Simulation summary

Compound, System, Theory, Remark, Segregation energy relative to a substitutional site in bulk Cu (negative = favorable segregation) [eV]
Ru at the Σ3 (112)[1-10] symmetric tilt grain boundary in fcc Cu, "substituting for Cu 2.5 Å from the boundary plane, one solute atom per 0.63 nm²", r²SCAN, this method missed its lab check, 0.09